Simulation summary

Calculations on Sn₄P₇N (R3, #146) with optB88-vdW yield an average DOS within approximately ±0.4 eV of the Fermi level of 0.262 states/eV per atom.